DFT results

- Bi₂YS₄Cl (space group C2/m, No. 12), at 1.5 gigapascals: DFT (r2SCAN) hole conductivity effective mass (directional harmonic mean) 0.801 m0
- C₁₈H₁₆Cl₂N₄Pd (space group P1̄, No. 2), at 1 gigapascals: rVV10 (remark: doubtful) hole conductivity effective mass (directional harmonic mean) 4.518 m0
- NaAlSTe (space group I2₁2₁2₁, No. 24): DFT (PBEsol) (remark: doubtful) hole conductivity effective mass (directional harmonic mean) 0.504 m0
- SnTiSe₄ (space group P4̄2c, No. 112), at 3 gigapascals: DFT (r2SCAN) volume change -10.82 %
- Ti4Ag3AuHg8 (space group I4/mmm): DFT (r2SCAN) density of electronic states g(E) within roughly 0.4 eV on either side of the Fermi level 0.626 states/eV per atom, near-EF spin polarization 22.39 %, maximum atom-resolved spin moment 1.385 Bohr magnetons
- MnNi₂ (space group P2₁/m, No. 11), [100] axis strained uniaxially by -1.5%: HSE12s (remark: doubtful: the cells may be in different spin or electronic states, so their differences needn't come from the stated change) magnetic moment 0.45 μ_B/atom
- BaS₆ (space group C2/c, No. 15): vdW-DF2 me* 1.01 m0
- CdMnSSe (space group Pmm2), spins ferromagnetic: DFT (PBEsol) enthalpy of formation -0.45 eV/atom
- NpSn₃ (space group Pm3̄m, No. 221): DFT (PBEsol) density of electronic states g(E) within roughly 0.4 eV on either side of the Fermi level 1.656 states/eV per atom, maximum atom-resolved spin moment 3.817 Bohr magnetons [measured: ordered moment = 0.29 μB (AuCu3 type, for Np, from Mössbauer effect, not neutrons)]
- Pd₄Ag₂Au (space group Immm, No. 71): DFT (PBEsol) density of electronic states g(E) within roughly 0.2 eV on either side of the Fermi level 0.902 states/eV per atom
- TiRu4Al3 (space group Cmmm): MACE-MPA-0 (machine-learned potential) transverse acoustic velocity vT in polycrystalline form 3.788 km s⁻¹, ΘD (elastic) 521.0 K
- LaRuCoSi₂ (space group I4̄m2, No. 119): AM05 (remark: doubtful: it includes the strain energy of another functional's geometry) enthalpy of formation -0.82 eV/atom
- As₂O₂Te (space group I4/mmm, No. 139): hybrid DFT (HSE06) V/N 15.5 Å³/atom
- Ga2B6N5P3 (space group P3m1): DFT (PBEsol) enthalpy of formation -0.37 eV/atom
- NbSi₄C₅ (space group R3m, No. 160): MACE-MPA-0 (machine-learned potential) enthalpy of formation -0.14 eV/atom
- HfZr₂Pt₄Ge₂Si₂ (space group Immm, No. 71): PET-OMat-S (machine-learned potential) (remark: without LO-TO splitting) maximum zone-center phonon frequency (no LO-TO splitting) 360 1/cm